Calculations on Ti3MnN4 in Pm-3m, cubic with DFT (r2SCAN) yield a maximum local magnetic moment of 3.35 μB, a net magnetization of 0.55 T, a magnitude of the spin polarisation P at the Fermi energy of 7 % and a magnetic energy difference ΔE = E_other − EFM (lowest-energy other order) of 55 meV per magnetic atom. With DFT (r2SCAN), we obtain for perovskite-type Rh3YB (remark: the magnetic order is undecided) a maximum local magnetic moment of 0.19 μB, a net magnetization of 0.09 T, a magnitude of the spin polarisation P at the Fermi energy of 3 % and a magnetic energy difference ΔE = E_other − EFM (lowest-energy other order) of 2 meV per magnetic atom.